Simulation summary

xenotime HoPO₄(1 1 0) slab, 4.9 Å film
functional: PBEsol
net magnetic moment: 0.67 μB per atom

Ni₆SnMn (Fm3̄m)
functional: OFR2
formation energy: -0.12 eV per atom

ordered Al₀.₅Ga₀.₅SbO₄ (Cm)
functional: LDA
remark: doubtful: it includes the strain energy of another functional's geometry
energy of mixing from GaSbO4 and AlSbO4 in the C2/m structure: 3.462 meV/atom

HfSc₂Mg (P4/mmm)
functional: PBEsol
lowest optical phonon at the zone centre (negative if imaginary): 131.3 cm⁻¹

Al₃Ag₄(1 1 0) slab (C2/m), 8.3 Å film
functional: HSE12s
remark: doubtful
density of states within about 0.2 eV of the Fermi level: 0.234 states/eV per atom

In₂Pt₄YCa(112̄0) slab (P6̄m2), 9.1 Å film
functional: PBEsol
surface energy: 1.25 J/m²

ordered In₀.₇₅Ga₀.₂₅As₀.₈₇₅Sb₀.₁₂₅ (Cm)
functional: mBEEF
calculated gap between filled and empty levels: 0.000 eV

Sn₂Ga₃Au₈(1 0 0) slab (C2/m), 6.7 Å film
functional: HSE06
remark: doubtful
density of states within about 0.2 eV of the Fermi level: 0.328 states/eV per atom

Pd₂LaO₄ (I4₁/a)
functional: HISS
density of states within about 0.4 eV of the Fermi level: 0.168 states/eV per atom

CoCa₂C₂N₂ (C2/c), Cu_{Co}, 1 in 4
functional: r2SCAN
substitution energy: 1.51 eV

Ir₂TaYSb₂(0 1 0) slab (Pmn2₁), 9.0 Å film
functional: r2SCAN
mean distance to the nearest neighbour: 2.615 Å
distance between the film's outermost nuclei: 6.841 Å
shortest distance between two atoms: 2.422 Å

In2Ga2PAs3 (P3m1), neutral Ga-on-P antisite, 32-atom cell, from the pure elements
functional: PET-OMAD-S (machine-learned potential)
formation energy: 1.66 eV